DFT results

We ran r²SCAN+rVV10 on rev-vdW-DF2 geometries on an ordered monolayer of the thiol C4H10S (R-SH → RS* + H*, R = butyl, H* on a surface anion) on clean h-La₂O₃(0001) surface (remark: this kind of calculation missed its lab check; at one density or more, includes a rearrangement of the surface) and found that its coverage Γ of lowest E per molecule (tested at 2.99, 3.74 and 4.99) is 3.74 molecules/nm². When an ordered monolayer of the sulfonic acid C10H5F17O3S (R-SO3H → RSO3* + H*, R = 1H,1H,2H,2H-perfluorodecyl, H* on a surface anion) on clean anatase TiO₂(101) surface is calculated with r²SCAN+rVV10 on rev-vdW-DF2 geometries (remark: this kind of calculation missed its lab check), the coverage Γ of lowest E per molecule (tested at 2.07, 2.58 and 3.45) is 2.58 molecules/nm².